First-principles data

Calculations on Mg on Hf's site next to Ta on Hf's site in HfZrO4 (Pc) (polar orthorhombic phase, Hf and Zr in alternate (001) planes, charge 0, spin 1/2, about C1 symmetry, nucleus: Ta with 7 O at 1.87 to 2.26 Å, part of the defect, 3.76 Å from the atom with the most spin) with HSE06 (remark: transition-metal guests' couplings missed their lab check; the isotropic part lacks core polarization; in a test radical the isotropic part was over 25% off the all-electron value) yield a dipolar hyperfine coupling constant of ¹⁸¹Ta (T in A∥ = a_iso + 2T) of -0.26 MHz.
Calculations on Al on Sn's site next to Ta on Sn's site in rutile SnO2 (P42/mnm) (charge +1, spin 1/2, about Cs symmetry, nucleus: Ta with 6 O at 1.92 to 2.06 Å, part of the defect, 4.7 Å from the atom with the most spin) with PBEsol on HSE06 geometries (remark: transition-metal guests' couplings missed their lab check; the isotropic part lacks core polarization) yield a dipolar hyperfine coupling constant of ¹⁸¹Ta (T in A∥ = a_iso + 2T) of 0.06 MHz.
Calculations on the complex formed by Al at the Hf position and Ta at the Hf position in baddeleyite-type hafnia (charge +1, spin 1/2, about C1 symmetry, nucleus: Ta with 7 O at 1.95 to 2.24 Å, part of the defect, 4.04 Å from the atom with the most spin) with PBEsol on HSE06 geometries (remark: transition-metal guests' couplings missed their lab check; a lower, rearranged state exists; the isotropic part lacks core polarization) yield a dipolar hyperfine coupling constant of ¹⁸¹Ta (T in A∥ = a_iso + 2T) of 0.27 MHz.